Simulation summary

We ran DFT (PBEsol) on Ti2CoPd3Ge3 (Amm2) and found that its net magnetization is 0.2 μB per atom.
When VPd2Au (Cmcm) is calculated with SevenNet-0 (machine-learned potential) (remark: not the ground state), the bulk elastic modulus is 175 GPa.